First-principles data

## Ag2BaS2 (space group P-3m1)
HSE06 results
computed least direct gap: 2.00 eV

## SnGaPd4Ba2 (space group P2/m)
r²SCAN+rVV10 results
formation energy: -0.70 eV/atom

## MnClF2 (space group P4/mbm)
r²SCAN+U results
largest atomic moment: 3.47 μB
magnetisation: 0.68 T
size of the spin polarisation at Fermi level: 100 %
lead of parallel spins over the best other order: 76 meV per magnetic atom

## Be2BH4F3 (space group P2_1/c)
r²SCAN+rVV10 results
step in the vacuum level across a free layer: 0.00 eV

## Yb3Ga4Al5 (space group P4/mmm)
r²SCAN results
density: 7.01 g/cm³
energy above competing phases: 47 meV/atom
states at Fermi level: 0.40 per eV per atom

## AlMnTi (space group Imma)
r²SCAN results
volume: 15.4 Å³/atom

## LaTeI (space group R-3m)
r²SCAN+D4 results
formation energy: -1.73 eV/atom

## SnAg2Tl2S4 (space group Ibam)
r²SCAN results
density: 6.32 g/cm³
energy above competing phases: -3 meV/atom
cohesive energy: 3.16 eV/atom